{"compound": "ZnIn₂SnO₆", "space_group": "No. 148", "method": "r2SCAN", "remark": "without LO-TO splitting", "highest-frequency Γ mode without LO–TO splitting [cm^-1]": 657}
{"compound": "sodium metagallate (NaGaO₂)", "space_group": "No. 122", "method": "PET-OMat-S (machine-learned potential)", "remark": "without LO-TO splitting", "highest-frequency Γ mode without LO–TO splitting [cm^-1]": 686}
{"compound": "Ta₂WSiC₄", "space_group": "No. 156", "system": "+0.8% biaxial strain in the (0001) plane", "method": "r2SCAN", "remark": "without LO-TO splitting", "highest-frequency Γ mode without LO–TO splitting [cm^-1]": 725}
{"compound": "Al₄NPAs₂", "space_group": "No. 111", "system": "-2% biaxial strain in the (001) plane", "method": "PET-MAD-S 1.6 (machine-learned potential)", "remark": "without LO-TO splitting", "highest-frequency Γ mode without LO–TO splitting [cm^-1]": 525}